First-principles data

Sr2NiAu3Sn4 (space group P-4m2, no. 115) by r²SCAN → total DOS at the Fermi energy calculated with SOC 0.49 per eV per atom
ThCr2Si2 (space group I4/mmm, no. 139) by r²SCAN → ε″ (interband, 0.5 eV) 15, ε″ (interband, 0.75 eV) 8.3, ε″ (interband, 1 eV) 13, ε″ (interband, 1.25 eV) 23, ε″ (interband, 1.5 eV) 20, ε″ (interband, 2 eV) 23
C10H12N2O2S (space group P-1, no. 2) by r²SCAN+rVV10 shifted to the HSE06 gap → long-wavelength limit of the optical refractive index n_∞ 1.74, clamped-ion dielectric permittivity ε(∞) 3.02, real part of the complex refractive index at 589 nm 1.78, birefringence Δn at long wavelengths 0.161, 589 nm birefringence 0.177, V-number 25
Cu3PS4 (space group P-43m, no. 215) by HSE06 → computed energy gap 0.80 eV
TaV2Rh (space group P4_2/mmc, no. 131) by r²SCAN → volume 14.7 Å³/atom
rock-salt LuBi by r²SCAN+rVV10 → total DOS at the Fermi energy calculated with SOC 0.14 per eV per atom
K2TlBiCl6 (space group R3, no. 146) by r²SCAN+rVV10 shifted to the HSE06 gap → energy at which direct absorption first reaches 1 per micrometre 3.93 eV, computed onset–gap separation (E_onset − E_gap) 0.01 eV, energy at which direct absorption first reaches 10 per micrometre 4.25 eV, α_direct at λ = 589 nm 0.00 per μm, η_max of an ideal 0.5 μm thick solar cell (direct transitions only) 0.1 %
La2AuSi (space group P2_1/m, no. 11) by r²SCAN → ε″ (interband, 3 eV) 9.5, ε″ (interband, 5 eV) 9.3
Ba3Cr2O8 (space group C2, no. 5) by r²SCAN+U → electron effective mass m* 13.00 mₑ
Y3Rh4Sn (space group R-3m) by r²SCAN → ε′(633 nm) 0.10, imaginary part of the dielectric function at 633 nm 11
Zn2MoO4(TeO3) (space group P2_1, no. 4) by r²SCAN → Zn 3d electron count per atom (filled states) 9.9, normalized first moment of the occupied Zn 3d projected density of states about the VBM -3.92 eV, Mo 4d electron count per atom (filled states) 3.4, normalized first moment of the occupied Mo 4d projected density of states about the VBM -3.94 eV, Te 5s electron count per atom (filled states) 1.4, normalized first moment of the occupied Te 5s projected density of states about the VBM -7.68 eV
Cu2V7S12 (space group P-1, no. 2) by r²SCAN → net magnetic moment μ 0.62 μB/atom